Computed values

[ωB97X-D3(BJ)] gaseous Ru(iPrCp)⁺, singlet, cation of: (isopropylcyclopentadienyl)ruthenium: net Hirshfeld charge on the Ru atom = 0.59 e, Hirshfeld charge on the isopropylcyclopentadienyl ligand = 0.40 e